First-principles data

When polar orthorhombic (Pca21) ZrO2 with Lu on 12.5% of the cation sites and Ta on 12.5% of the cation sites (stress-free, one quasi-random Zr24Lu4Ta4O64 cell) is calculated with r2SCAN+rVV10 (remark: not checked against measurements), the mean optical permittivity is 5.04.
We ran optB88-vdW//rev-vdW-DF2 on an adlayer of NiCp on Si-terminated NiSi2(111) (periodic surface cell of 1.54 square nanometres) (remark: not checked against measurements) and found that its mean formation energy per adsorbate (0.7 per nm², against Ni(s), CH4(g) and H2(g)) is 4.64 eV, its mean formation energy per adsorbate (1.3 per nm², against Ni(s), CH4(g) and H2(g)) is 4.61 eV, its mean formation energy per adsorbate (2.0 per nm², against Ni(s), CH4(g) and H2(g)) is 4.62 eV, its mean formation energy per adsorbate (2.6 per nm², against Ni(s), CH4(g) and H2(g)) is 4.58 eV and its mean formation energy per adsorbate (3.9 per nm², against Ni(s), CH4(g) and H2(g)) is 5.20 eV.
We ran r2SCAN+rVV10//rev-vdW-DF2 on MoOBr3 adsorbed on Mo(110) precovered with 8.9 C per nm² (1.12 nm² cell) (remark: the same calculation in rev-vdW-DF2 missed its lab check on clean surfaces; the surface itself rearranges; an adsorbed state may be short-lived; the layer has a lower arrangement that the search missed; may include a further rebuilding of the surface) and found that its adsorption energy (negative if bound) is -6.05 eV and its change in adsorption energy from the clean surface (positive if weaker) is 0.36 eV.
We ran r2SCAN+rVV10 on CF2 adsorbed on bare hexagonal La2O3(0001) (coverage 0.83 per nm², reacted: split into CO (with O from the surface, on La) and 2 × F (on La), 2 C-F bonds opened) (remark: not checked against measurements; other products may be lower) and found that its reactive adsorption energy from the gas (negative if exothermic) is -4.55 eV.
We ran rev-vdW-DF2 on the reaction MoO2(NH)Cl* + H* → MoO2(NH)* + HCl* on Mo/N-terminated β-Mo2N(001) (remark: this method puts whole depositions too far uphill; the program warned about an electronic state) and found that its reaction energy (each species adsorbed separately) is 2.12 eV.
When boron trapped by the osmium vacancy in AlOs in Pm3̄m is calculated with r2SCAN+rVV10 on rescaled r2SCAN geometries (remark: not checked against measurements), the log10 of the vacancies per host atom needed to trap half of the B (100 °C) is -12.7, the log10 of the vacancies per host atom needed to trap half of the B (400 °C) is -7.9 and the log10 of the vacancies per host atom needed to trap half of the B (800 °C) is -5.7.
When the reaction Ge2H6(g) + Cl* → GeH3* + GeH3Cl(g) (exchange with a surface group; the two bonds swap partners) at a surface Si atom on Cl-terminated Si(001)-(2×1) (2.36 nm² simulation cell) is calculated with r2SCAN+rVV10 (remark: not checked against measurements), the activation barrier (from the adsorbed state) is 2.41 eV and the transition-state energy (relative to the separated reactants) is 2.19 eV.
We ran LAK with a full core hole on r2SCAN geometries on an O atom (neighbours Zn at 1.89 Å (which has 4 O), Zn at 1.98 Å (4 O), In at 2.04 Å (6 O), In at 2.15 Å (6 O)) in amorphous indium zinc oxide with an atomic In:Zn ratio of 1:1 (pristine, quenched model 4, 1 eV broadening, energies calibrated against the measured ZnO peak) (remark: not checked against measurements; a learned potential made the glass) and found that its peak cross-section of the O K-edge absorption (1st of 2 peaks) is 0.94 Mb and its peak cross-section of the O K-edge absorption (2nd of 2 peaks) is 1.04 Mb.
When Ga on Zn's site next to Zn on Ga's site in InGaZnO4 in P2/m (Ga and Zn ordered in rows, charge +1, spin 1/2, about C1 symmetry, nucleus: O with 1 Zn at 1.97 Å and 3 In at 2.17 to 2.19 Å, 2.92 Å from the atom with the most spin) is calculated with r2SCAN on HSE06 geometries, the quadrupole coupling eQVzz/h of ¹⁷O is -0.76 MHz and the net spin on the atom (in its Voronoi cell) is 0.038 electrons.
We ran ωB97M-V/C-PCM//B3LYP-D4 on Si-Br bond scission by HF in the halogen-etched Si model cluster SiH₂(SiH₃)-Br in water (3 extra explicit H2O, [etchant] = 1 M, direct, adduct-free alternative to the lowest pathway found) (remark: this method missed its lab check) and found that its Gibbs energy barrier at 25 °C (largest rise from the reactants or any minimum reached first) is 32.1 kJ/mol.
When NO surface species on an Al₃Ta(110) slab with aluminum termination is calculated with optB88-vdW//rev-vdW-DF2 (remark: the same calculation in rev-vdW-DF2 missed its lab check on binding energies), the harmonic free energy of adsorption at 10 Pa (200 °C) is -1.41 eV, the harmonic free energy of adsorption at 10 Pa (300 °C) is -1.15 eV and the harmonic free energy of adsorption at 10 Pa (400 °C) is -0.89 eV.
We ran rev-vdW-DF2 on Al(CH3) adsorbed on Pt(111) and found that its shortest bond from adsorbate Al to surface Pt is 2.46 Å, its Al-C bond length within the adsorbate is 1.95 Å and its C-H bond length within the adsorbate is 1.10 Å.